DFT-r2SCAN gives ordered Ba₂TaW₀.₅Mo₀.₅O₆ (I4₁/amd) a calculated E_gap of 0.74 eV.
HSEsol gives AgAlSi₂P₄ (I-4) a calculated minimum direct band gap of 1.84 eV, a ρ_calc of 3.40 g/cm^3 and a decomposition energy ΔEd (compound minus competing phases) of -12 meV per atom.
r2SCAN+rVV10 gives Os₂ZrSi (Fm-3m) (no spin) a volume per atom of 14.9 Å3/atom.
DFT-r2SCAN gives LaI₃ (P-6) a ρ_calc of 4.25 g/cm^3 and a cohesive energy (E_coh) of 3.68 eV atom⁻¹. In experiments on LaI3 (Cmcm), the density is 5.63 g/cm³ and the cohesive energy is 3.67 eV per atom (heats of formation).
r2SCAN+U gives CaVO₃ (P2₁/c) a ρ_calc of 4.29 g/cm^3. Experiment gives CaVO3 (perovskite type, Pnma) a density of 4.291 g/cm³ (X-ray cell volume).
DFT-r2SCAN predicts that Ni₂ZnAl (P-3m1) has a modulus of rigidity (G) of 55 GPa and a Young's modulus of elasticity of 150 GPa.
DFT-r2SCAN gives CoNi₃Ga (Cmmm) a formation energy of -0.17 eV atom⁻¹.
DFT-r2SCAN predicts that Hf₂VCo (Fm-3m) has a net magnetization of 1.01 μ_B/atom.
DFT-r2SCAN gives Ti₂PbC (P6₃/mmc) a volume per atom of 15.6 Å3/atom.
DFT-r2SCAN gives Au₃Cd (Pm-3m) a modulus of rigidity (G) of 16 GPa and a Young's modulus of elasticity of 47 GPa.
DFT-r2SCAN predicts that CsIrO4 (I41/amd) has a net magnetization of 0.00 μ_B/atom.
r2SCAN+rVV10 predicts that Au₂InBSe₄ (I222) has a net magnetization of 0.00 μ_B/atom.